| Crystal | Symmetry | Case | Theory | Remark | Result |
|---|---|---|---|---|---|
| triclinic ordered Cs₀.₇₅Rb₀.₂₅AsH | P1 | - | GGA-PBEsol | - | lowest optical phonon at the zone centre (negative if imaginary) 34.92 cm⁻¹ |
| WIr7 | Fm-3m | - | SevenNet-0 (machine-learned potential) | - | shear modulus (Hill average) 95.38 GPa; Young's modulus (Hill average) 260.6 GPa; elastic constant C11 396.8 GPa; elastic constant C12 287.9 GPa; elastic constant C44 138.9 GPa; Poisson's ratio (Hill average) 0.366 |
| monoclinic ordered Cs₀.₂₅Rb₁.₇₅Te | Pm | - | r2SCAN+D3(BJ) | - | hole mass (harmonic mean over directions) 1.611 m_e |
| monoclinic magnesium phosphide MgP₄ | P2₁/c | - | r²SCAN | - | formation energy -0.40 eV per atom |
| BeCd3Se2Te2 | Cmm2 | - | LDA | - | volume 26.9 Å³ per atom |
| rhombohedral rubidium lead phosphide Rb₄PbP₂ | R3̄m | - | HISS | - | density of states within about 0.2 eV of the Fermi level 0.878 states/eV per atom |
| BaSrPdO2Se | I4/mmm | - | LAK | - | density of states within about 0.4 eV of the Fermi level 0.536 states/eV per atom |
| CdI2-type HfSe₂ | - | -0.5% uniaxial strain parallel to [112̄0] | r2SCAN+D3(BJ) | without LO-TO splitting | highest zone-center phonon frequency 224 cm⁻¹ |
| triclinic InOPS₃ | P1 | - | GGA-PBEsol | doubtful: two programs disagree under PBEsol | hole mass (harmonic mean over directions) 1.247 m_e |
| tetragonal Mn-Pt-Cu compound MnPtCu₂ | I4/mmm | +3% uniaxial strain parallel to [110] | r²SCAN | without LO-TO splitting | highest zone-center phonon frequency 236 cm⁻¹ |
| As2Se3 | R-3m | +2.4% biaxial strain in the (0001) plane | optPBE-vdW | - | energy relative to the unstrained cell 8.570 meV/atom; mean in-plane stress, positive in tension 2.298 GPa |
| rhombohedral Au₃S₃TaTe | R3m | - | HSE | - | calculated band gap 1.51 eV |
| rhombohedral silver copper chloride AgCuCl₆ | R3̄ | - | HISS | doubtful: a missing or small moment may come from starting with too little spin, or none | lowest optical phonon at the zone centre (negative if imaginary) -232.4 cm⁻¹ |
| cubic Mn-Rh compound MnRh | Pm3̄m | +1.6% biaxial strain parallel to (110) | SCAN+rVV10 | - | net magnetic moment 2.07 μB per atom |
| cubic Hf-Fe compound HfFe₅ | F4̄3m | - | GGA-PBEsol | - | volume 12.5 Å³ per atom |
| hexagonal Sr-Pd-Au compound SrPdAu₄ | P6̄m2 | - | optB86b-vdW | - | formation energy -0.49 eV per atom |
| tetragonal manganese indium germanide Mn₂InGe | P4/mmm | - | GGA-PBEsol | - | density 8.721 g/cm³; mean distance to the nearest neighbour 2.567 Å; lattice constant a 2.901 Å; lattice constant c 6.728 Å; mean distance from the Ge site to its 12 nearest neighbours 2.614 Å |
| cubic sodium strontium aluminum hydride NaSrAlH₆ | F4̄3m | - | OFR2 | - | formation energy -0.36 eV per atom |
| rhombohedral lanthanum carbide La₅C | R3̄m | - | optPBE-vdW | - | density of states within about 0.2 eV of the Fermi level 1.219 states/eV per atom |
| NaCaCO3F | P-6m2 | - | GGA-PBEsol | without LO-TO splitting | highest zone-center phonon frequency 1450 cm⁻¹ |
| orthorhombic titanium silicide Ti₃Si | Cmcm | - | AM05 | doubtful: it includes the strain energy of another functional's geometry | formation energy -0.54 eV per atom |
| trigonal CsGeIO₆ | P312 | - | PBEsol+D3(BJ) | doubtful | hole mass (harmonic mean over directions) 2.354 m_e |
| trigonal BIn₃N₃P | P3m1 | +1% biaxial strain parallel to (112̄0) | GGA-PBEsol | doubtful: the smearing may have much effect on the result; without LO-TO splitting | highest zone-center phonon frequency 879 cm⁻¹ |
| tetragonal Mo-Ru-Au compound MoRuAu | I4mm | - | HSE | - | volume 15.5 Å³ per atom |